Crystal, Case, Method, Remark, Result
interstitial O in amorphous In-Zn-O with an In/Zn atomic ratio of 1/3, averaged across sites, HISS + transition-state theory with r²SCAN prefactors, a learned potential made the glass; not checked against measurements; it may sooner change its charge at most sites; a lower hop is often missed, "log10 of the lowest-barrier hop's rate per second (charge 0, the O-O bond passes to another pair of O, at 100 °C) -10.9; log10 of the lowest-barrier hop's rate per second (charge 0, the O-O bond passes to another pair of O, at 250 °C) -4.0; log10 of the lowest-barrier hop's rate per second (charge 0, the O-O bond passes to another pair of O, at 400 °C) -0.2"
single H trapped at an O vacancy in amorphous Sn–Zn–O with an Sn:Zn cation ratio of 2:1, averaged across sites, r²SCAN + transition-state theory, a learned potential made the glass; not checked against measurements, "log10 of the lowest-barrier hop's rate per second (charge +1, H moves among the metals, at 100 °C) -12.1; log10 of the lowest-barrier hop's rate per second (charge +1, H moves among the metals, at 250 °C) -5.0; log10 of the lowest-barrier hop's rate per second (charge +1, H moves among the metals, at 400 °C) -1.1"
F interstitial in low-density amorphous InGaZnO4 (5.53 g/cm³), averaged across sites, r²SCAN + transition-state theory, a learned potential made the glass; not checked against measurements; a lower hop is often missed; one hop doesn't show how mobile it is, "log10 of the lowest-barrier hop's rate per second (charge -1, F moves to another place, at 100 °C) -1.9; log10 of the lowest-barrier hop's rate per second (charge -1, F moves to another place, at 250 °C) 2.3; log10 of the lowest-barrier hop's rate per second (charge -1, F moves to another place, at 400 °C) 4.7"